According to optB88-vdW, PdPtGeSi (P21/m) ((100)-plane biaxial strain: +0.5%) has a volume of 16.5 Å3/atom. According to PBE+U, VMgBa3O6 (C2/c) has a maximum local spin moment of 0.990 Bohr magnetons. At the DFT-PBE level, Ge2Si3 (R-3m) shows a theoretical direct gap E_g,dir of 0.746 eV. According to DFT-PBE, AlW4C3 (P63/mmc) has an average DOS within approximately ±0.4 eV of the Fermi level of 0.559 states/eV per atom. At the rSCAN level, NbTiS4 (Cmmm) shows a density of states at the Fermi energy of 0.492 states/eV per atom. At the MACE-MPA-0 (machine-learned potential) level, Nb2SrBaO6 (P4/mmm) shows a B_0 of 163 GPa. According to DFT-r2SCAN, TiSiC2 (P3m1) (+3% biaxial strain in the (0001) plane, other dimensions held) has a theoretical bandgap energy of 1.44 eV. According to DFT-PBE, Sn2C3Si3 (R3m) has a theoretical bandgap energy of 0.00 eV. At the PBE+U level, MnAgF4 (Pbcn) shows a maximum local spin moment of 3.920 Bohr magnetons. At the DFT-PBEsol level, Al3Cu (P4/mmm) shows an average DOS within approximately ±0.2 eV of the Fermi level of 0.332 states/eV per atom, an average electron speed at the Fermi level of 10.01 10⁵ m/s, a ħω_p (directional average) of 9.514 eV, a ħω_p,ab of 9.993 eV, an unscreened plasma frequency along c of 8.476 eV and a ρ × λ (directional average) of 7.114 10⁻¹⁶ Ω m². At the DFT-PBEsol level, barium monosilicide (Cmcm) (1 GPa) shows a lowest optical phonon frequency at Γ (imaginary shown as negative) of 75.98 cm⁻¹. At the MACE-MPA-0 (machine-learned potential) level, Ti2GaCuO6 (P4/mmm) shows a volume of 11.4 Å3/atom.